Simulation summary

| Compound | Symmetry | Theory | Result |
|---|---|---|---|
| orthorhombic Fe4SrBaO8 | Cmc2_1 | hybrid DFT (HSE06) | calculated Eg 4.53 eV |
| monoclinic Y6C2PS3 | C2/m | DFT (r2SCAN) | absorption cross section per particle volume (C_abs/V) for a small sphere immersed in water, 400 to 700 nm 12 μm²/μm³; absorption cross section per particle volume (C_abs/V) for a small sphere immersed in water, 700 to 1350 nm 10 μm²/μm³ |
| orthorhombic InBa2GeSe5 | Cmc2_1 | r²SCAN+rVV10 | DOS-weighted average of E − EF over occupied Ge 4s states -7.48 eV; Ge 4p orbital occupancy per atom 2.0; Se 4p orbital occupancy per atom 4.8; DOS-weighted average of E − EF over occupied Se 4p states -2.12 eV |
| hexagonal BaAlBO3F2 | P-62c | DFT (r2SCAN) | electron effective mass 0.47 mₑ |
| cubic BiNi6Sc12 | Im-3 | DFT (r2SCAN) | Vzz(Sc) -2.32 ×10²¹ V/m²; ηQ(Sc) 0.66; Sc quadrupolar coupling constant CQ (absolute value) 12.4 MHz; highest Sc NQR frequency 2.53 MHz; Vzz(Ni) -8.69 ×10²¹ V/m²; ηQ(Ni) 0.88 |
| Ni2ScGeO6 | P1 | r²SCAN+U | Ni 3d orbital occupancy per atom 8.1; occupied Ni 3d band centre relative to the VBM -3.10 eV; Sc 3d orbital occupancy per atom 1.2; occupied Sc 3d band centre relative to the VBM -3.50 eV; Ge 4s orbital occupancy per atom 0.6; occupied Ge 4s band centre relative to the VBM -7.86 eV |
| KLa5C2Cl10 | P21/c | r²SCAN+rVV10 shifted to the HSE06 gap | zero-frequency electronic refractive index 2.09; ε∞ 4.37; RI at 589 nm 2.26; birefringence Δn at long wavelengths 0.209; double refraction for 589 nm light 0.359; Vd 5.3 |
| monoclinic U2LaNa3Se6 | C2/m | r²SCAN+rVV10 | mean net atomic charge of Na from Bader analysis 0.86 e; mean net atomic charge of La from Bader analysis 1.80 e; mean net atomic charge of U from Bader analysis 1.83 e; mean net atomic charge of Se from Bader analysis -1.34 e |
| monoclinic VNpCa2O6 | P2_1/c | r²SCAN+U | average QTAIM atomic volume of Ca 11.7 Å3; average QTAIM atomic volume of Np 14.8 Å3; average QTAIM atomic volume of V 7.9 Å3; average QTAIM atomic volume of O 13.4 Å3 |
| monoclinic Ni2MnHf8 | C2/m | DFT (r2SCAN) | formation energy -0.12 eV per atom |
| monoclinic PbLiI3 | P2_1/m | r²SCAN+rVV10 | electron effective mass 0.52 mₑ |
| tetragonal Pt2Pd4Mg2B | I4/mmm | DFT (r2SCAN) | mean net atomic charge of Mg from Bader analysis 1.64 e; mean net atomic charge of Pd from Bader analysis -0.46 e; mean net atomic charge of Pt from Bader analysis -0.92 e; mean net atomic charge of B from Bader analysis 0.42 e |